ScTeSe (space group P1) | PET-OMat-S (machine-learned potential) | highest Gamma-point phonon wavenumber of the calculated cell: 238.1 1/cm | ScTe2–ScSe2 mixing energy (Immm endmembers as reference): 22.31 meV/atom
Al2Ga3P3Se3 (space group Pm) | DFT-HSE06 | highest Gamma-point phonon wavenumber of the calculated cell: 449.8 1/cm | Ga5P3Se3–Al5P3Se3 mixing energy (Pmm2 endmembers as reference): -3.502 meV/atom